Simulation summary

wolframite-type MnMoO4 [P2/c]
functional: r2SCAN+U
bulk modulus: 129 GPa

(101̄4)-oriented Nb₃Mo₂B₁₂ surface [#166]
functional: DFT-r2SCAN
surface energy: 2.34 J/m²

Rb₆SrF₈ [#225]
functional: DFT-r2SCAN
density: 3.52 g/cm³
cohesive energy: 4.00 eV/atom

CuNi4O8 [Cm]
functional: r2SCAN+U
volume: 9.5 Å³ per atom

ZnTeSe₂ [#217]
functional: DFT-r2SCAN
volume: 31.1 Å³ per atom

BaMg₂BiSb [#156], temperature: 300, bands: hse06, carriers: electrons, doping: 19
functional: strained cells' levels (r2SCAN, without spin-orbit coupling)
electrons' deformation potential: 2.4 eV

GaCrVO₄Br [#12]
functional: r2SCAN+U
density: 4.94 g/cm³
energy above competing phases: 66 meV/atom

scheelite hafnium germanate
functional: DFT-r2SCAN
density: 8.44 g/cm³
energy above competing phases: -18 meV/atom
cohesive energy: 6.43 eV/atom

ordered Hg₀.₅Zn₀.₅SiAs₂ [#82], gap: own, wavelength: 1064, thickness: 500
functional: r2SCAN with independent particles and HSEsol's gap
spread of the onset of absorption between polarisations: 0.05 eV
absorption coefficient at 1064 nm: 0.00 per μm
limiting solar efficiency of a film 500 nm thick: 27.5 %
electronic permittivity by independent particles: 11.80

Ra₈Hg₄Sn₃Bi [#221]
functional: DFT-r2SCAN
net magnetic moment: 0.00 μB per atom

Mg2Zn7V6O24 [I-4]
functional: DFT-HSE06
net magnetic moment: 0.00 μB per atom

LiSc₂InS₄ [#166]
functional: DFT-r2SCAN
formation energy: -1.76 eV per atom